Calculated properties

DD-PBE0 on HSE06 geometries gives the Ag_Zn-Vac_Zn complex in zincite (ZnO) (net charge 0, electron spin 1/2, roughly Cs local symmetry) a total spin-up minus spin-down population of the Ag atoms of 0.00 electrons, a total spin-up minus spin-down population of the O atoms of 0.99 electrons and a total spin-up minus spin-down population of the Zn atoms of 0.01 electrons.
r²SCAN+rVV10//rev-vdW-DF2 gives AlCl₃* dissociation into AlCl₂* and Cl* on Al-terminated Al₃Ti(110) with 6.4 preadsorbed I atoms per nm² (slab cell with a surface area of 1.4 nm²) (remark: the same calculation in rev-vdW-DF2 missed its lab check on clean surfaces' barriers; the layer has a lower arrangement that the search missed; the saddle has no imaginary mode on a rigid slab; getting through the layer probably has a higher barrier; the saddle is mainly another motion than the bond's breaking) an apparent activation energy relative to the gas-phase reactant of 0.64 eV.